tetragonal TiZnCu2S4 (I-4, no. 82) by AM05 → electron effective mass 0.77 m_e
P (R-3m) by r²SCAN+D3(BJ) → electron effective mass 0.44 m_e [experimental value: P (black phosphorus, Cmce): electron mass = 0.12 m_e (single crystal, cyclotron mass, field perpendicular to bc plane, 10.4 meV, cyclotron resonance)]